DFT results

| Compound | Symmetry | Case | Functional | Remark | Result |
|---|---|---|---|---|---|
| clausthalite (lead(II) selenide) | - | titanium atom occupying a lead lattice site, on 1 of 16 sublattice sites | PBEsol+SOC | doubtful: the moment doesn't fit the electron count, so bands are partly filled on this k-mesh | total magnetization of the cell 0.923 Bohr magnetons; largest atomic spin magnetic moment 0.926 Bohr magnetons; maximum absolute site-resolved orbital moment m_orb 0.046 Bohr magnetons |
| In2S3 | Cm | sheet, 2 layers | PET-OMAD-S+D3(BJ) (machine-learned potential) | - | cleaving energy 0.54 J/m^2 |
| Ti5Rh4Pt intermetallic | P4/mmm, #123 | (101)-oriented surface, 11.4 Å thick film | PBEsol | - | work function 4.08 eV |
| BaGaTaO5 (barium gallium tantalum oxide) | C2/c, #15 | lead atom occupying a gallium lattice site, on 1 of 4 sublattice sites | r²SCAN+rVV10 | - | total magnetization of the cell 1 Bohr magnetons; largest atomic spin magnetic moment 0.170 Bohr magnetons |
| Pd7Au3 intermetallic | C2/m, #12 | (100)-oriented surface, 14.0 Å thick film | PBEsol | - | density of states within about 0.2 eV of the Fermi energy 1.378 states/eV per atom |
| Pd6NiIn5 intermetallic | Immm, #71 | (001)-oriented surface, 6.5 Å thick film | HSE06 | - | calculated bandgap energy 0.00 eV |
| Co2AsTe2 | - | aluminum atom occupying an arsenic lattice site in a sheet, on 1 of 7 sublattice sites | r2SCAN | doubtful | work function 4.90 eV |
| copper germanium telluride | Cm, #8 | lead atom occupying a germanium lattice site, on 1 of 5 sublattice sites | r2SCAN | - | ΔE_sub -0.05 eV |